Compound, Space group, System, Functional, Remark, Result
Y4MnGe8, "Pmm2, #25", "neutral manganese-on-germanium antisite defect (Mn(Ge)) (site 2 of 8), 26-atom simulation cell", DFT-r2SCAN, doubtful, density of states within about 0.4 eV of the Fermi level 0.434 states/eV per atom; spin polarisation near the Fermi level -6.12 %; net spin moment of the cell 3.725 μB; largest spin moment on one atom 3.465 μB
MnRh5, "P4/mmm, #123", -, DFT-PBEsol, -, density of states within about 0.4 eV of the Fermi level 1.154 states/eV per atom; largest spin moment on one atom 2.621 μB
SrIr2SnSb, P4/nmm, -, DFT-r2SCAN, -, density of states within about 0.4 eV of the Fermi level 0.551 states/eV per atom
Pt4Ag2Se7S, "C2, #5", close dopant pair, TM, -, density of states within about 0.4 eV of the Fermi level 0.476 states/eV per atom
Fe3CoPdNi3, "Pmm2, #25", -, DFT-r2SCAN, -, density of states within about 0.4 eV of the Fermi level 0.694 states/eV per atom; spin polarisation near the Fermi level -63.31 %; largest spin moment on one atom 3.180 μB
Nb12MoAl3, Pmmm, -, DFT-HSE06, -, density of states within about 0.4 eV of the Fermi level 0.751 states/eV per atom
SrNi2Al9, "P6/mmm, #191", -, r2SCAN+rVV10, -, density of states within about 0.4 eV of the Fermi level 0.325 states/eV per atom
HfZrGe2, "R-3m, #166", -, DFT-HSE06, -, density of states within about 0.4 eV of the Fermi level 0.202 states/eV per atom
Ca4LaSe5, "I4/mmm, #139", "neutral selenium monovacancy (V(Se)) (next to 6 Ca), 30-atom simulation cell", DFT-HSE06, -, density of states within about 0.4 eV of the Fermi level 0.162 states/eV per atom
Fe3Al, Fm-3m, "Li substituting for Al, 1 in 8", EV93, -, density of states within about 0.4 eV of the Fermi level 0.856 states/eV per atom; spin polarisation near the Fermi level -42.83 %; net spin moment of the cell 50.16 μB; largest spin moment on one atom 2.388 μB
TaVN, P3m1, "neutral V vacancy, 27-atom cell", optB88-vdW, -, density of states within about 0.4 eV of the Fermi level 0.522 states/eV per atom
Ca2Pd3Sb4, "I4/mmm, #139", -, DFT-r2SCAN, -, density of states within about 0.4 eV of the Fermi level 0.380 states/eV per atom
CaAu2In, "P6_3/mmc, #194", -, BEEF-vdW, -, density of states within about 0.4 eV of the Fermi level 0.432 states/eV per atom
HfZr2O, Pnna, -, r2SCAN+D3(BJ), -, density of states within about 0.4 eV of the Fermi level 0.490 states/eV per atom
Ta2Mo2Se7Te, "Pm, #6", "neutral selenium-on-molybdenum antisite defect (Se(Mo)) (next to 6 Se), 24-atom simulation cell", MS-PBEl, -, density of states within about 0.4 eV of the Fermi level 0.483 states/eV per atom
Fe5Co3B8, "Pm, #6", -, DFT-HSE06, -, density of states within about 0.4 eV of the Fermi level 0.247 states/eV per atom; spin polarisation near the Fermi level -21.46 %; largest spin moment on one atom 2.639 μB